Simulation summary

ordered W<sub>0.5</sub>Mo<sub>0.5</sub>O<sub>3</sub> (Pm, monoclinic), (001) plane strained biaxially by +2%
functional: DFT (LDA)
remark: doubtful
electron band mass: 0.95 m_0